crystal  space group  system  method  remark  theoretical band-gap energy [eV]  expt.
CoFe  P6̄m2  under uniaxial strain of +2% in the [0001] direction, other dimensions fixed  DFT-LDA  doubtful  0.00  unstrained CoFe (phase not stated): band gap = 0 eV (metallic, no gap)